DFT results

Nb2SiTe4 (P-1, #2) by r²SCAN+D4 -> modulus of rigidity (G) 26 GPa, Young's modulus 63 GPa
B4TcV3 (Imm2, #44) by r²SCAN -> bulk modulus B 303 GPa
N3NbSc2 (P-3m1, #164) by r²SCAN -> computed bandgap energy 0.00 eV
Ti3MoB4 (Pm) by r²SCAN -> cell volume per atom 10.4 Å^3/atom
rhombohedral bismuth telluride (R-3m, #166), spin polarisation off by r²SCAN+rVV10 -> formation energy per atom -0.27 eV/atom; vs lab value: Bi2Te3 (R-3m): formation enthalpy = -78.2 kJ/mol
Sc4BSe3 (Cmmm) by r²SCAN+rVV10 -> ρ_calc 4.68 g cm⁻³, signed distance to the hull of all other phases (positive above) 32 meV/atom, cohesive energy Ec 5.49 eV/atom, density of states at the Fermi level 0.27 per eV per atom
cubic Ag2O (Pn-3m) by r²SCAN+rVV10 -> ρ_calc 7.28 g cm⁻³, cohesive energy Ec 3.19 eV/atom; vs lab value: density = 7.1 g/cm³ (293 to 298 K), cohesive energy = 849.32 kJ/mol (enthalpy of atomisation at 298.15 K)
γ-lithium thiophosphate by r²SCAN -> modulus of rigidity (G) 15 GPa, Young's modulus 38 GPa; vs lab value: Li3PS4 (amorphous): Young's modulus = 23 GPa (75Li2S-25P2S5 glass, approximate, ultrasonic velocities)
Ir2ScTi2 (I4/mmm, #139) by r²SCAN -> cell volume per atom 18.4 Å^3/atom
TiMoAl6 (P4/mmm) by r²SCAN -> elongation of the Wulff shape 1.1, equilibrium crystal shape (ECS) flatness 1, average surface energy γ_avg of the Wulff particle 1.684 J m-2, energy of formation of a 5 nm nanocrystal -0.192 eV/atom, sphericity of the Wulff shape 0.93
ZrP2 (Pnma) by r²SCAN -> ρ_calc 5.03 g cm⁻³, cohesive energy Ec 5.24 eV/atom, density of states at the Fermi level 0.13 per eV per atom; vs lab value: density = 5.098 g/cm³ (X-ray)
Ag2HgSSe3Sn (Cm, #8) by G₀W₀@r²SCAN (with r²SCAN's spin-orbit coupling added) -> minimum vertical band gap from one-shot GW with spin-orbit coupling 0.36 eV, computed G₀W₀+SOC gap difference Eg(direct) − Eg(fundamental) 0.02 eV
Sc3Fe4Ge4 (Immm) by r²SCAN -> ρ_calc 6.16 g cm⁻³, signed distance to the hull of all other phases (positive above) 27 meV/atom, cohesive energy Ec 4.70 eV/atom, density of states at the Fermi level 0.67 per eV per atom
Sc16Ge7SbSe32 (P-43m) by HSEsol -> computed bandgap energy 0.00 eV
Pd13Rh2 (P-1, #2) by PBEsol -> formation energy per atom 0.03 eV/atom
AlBaLa3MgO8 (Amm2, #38), (111)-oriented surface by r²SCAN -> surface energy per unit area 1.03 J m-2